Calculated properties

Q: What does HSE06 hybrid DFT give for the (11-20) surface of Hf2S in P63/mmc (6.7 Å film)?
A: The theoretical band gap is 0.00 eV.